DFT results

crystal	system	theory	remark	IR intensity per cell with the field normal to the surface [km/mol]
a-SiO2 terminated by OH at an areal density of 4.1 nm⁻²	band of the skeletal bend at Si bonded to C and three O (the higher in wavenumber of 2 such; one mode per cell) at the reacting site after the step O-H* + SiPh(OMe)3 → O-SiPh(OMe)2* + MeOH, cell covering 1.5 square nanometres	r²SCAN+rVV10	not checked against measurements; one small patch, and a learned potential made the glass; the product may have lower forms; less sure, as it couples to atoms that were held	15
H/Si(110) (H-capped everywhere but the reacting site)	band of the Si-Cl stretch of Cl bonded to Si (mixed with the motion of the slab's own bonds; 2 modes per cell) at the reacting site after the step SiH2Cl2(g) → SiH2Cl* + Cl* (at two bonded surface atoms (bare Si and bare Si)), cell covering 1.3 square nanometres	GGA-PBEsol	not checked against measurements; the product may have lower forms	35
NH2/NH-terminated β-Si3N4(0001) (6.0 NH2 nm⁻², 6.0 NH nm⁻²)	band of the antisymmetric N-H stretch of hydrogen-bonded NH2 bonded to Si (one mode per cell) at the reacting site after the step N-H* + Hf(NEtMe)4 → N-Hf(NEtMe)3* + HNEtMe, cell covering 1.5 square nanometres	GGA-PBEsol	not checked against measurements; the product may have lower forms	27
fully passivated Ge(100)-2×1 with one OH on each dimer atom along one side of the row and one H on each along the other	band of the O-H stretch of OH bonded to Ge (2 modes per cell) at the reacting site before the step O-H* + Hf(NMe2)4 → O-Hf(NMe2)3* + HNMe2, cell covering 1.3 square nanometres	GGA-PBEsol	not checked against measurements	35